Within r2SCAN+rVV10, TaHf3Se2Te6 (space group P3m1) is found to have a near-Fermi-level density of states (DOS, window half-width ≈ 0.4 eV) of 0.378 states/eV per atom.

Within DFT-PBEsol, Al3Nb4C6 (space group No. 194) (lattice fixed to that of Zr4Al3C6) is found to have a near-Fermi-level density of states (DOS, window half-width ≈ 0.4 eV) of 0.246 states/eV per atom.